DFT results

formula & space group & system & method & remark & result \\
\hline
SrPb$_3$S$_4$ & Cmmm & neutral vacant Sr site (VSr), 32-atom cell, from the pure elements & WC & doubtful: it includes the strain energy of another functional's geometry & defect formation enthalpy ΔH$_f$ 6.6 eV \\
ZrTiSn & P4/nmm & - & r2SCAN & - & cell length a 4.027 Å; c lattice constant 7.754 Å; density 6.808 g cm⁻³; avg. NN distance r$_{NN}$ 2.881 Å; shortest interatomic distance 2.848 Å \\